DFT results

According to r2SCAN+rVV10, the reaction BCl3 → BCl2* + Cl* (dissociative adsorption) on bare Ge(100), with buckled dimers (p(2×2)) (1.28 nm² cell) has a transition-state interatomic distance of the B–Ge bond made in the reaction of 2.11 Å, a transition-state interatomic distance of the Cl–Ge bond made in the reaction of 2.42 Å, a d(B–Cl) at the TS (bond cleaved) of 2.16 Å and a lower bound on the imaginary vibrational wavenumber of the transition state of 50 cm-1.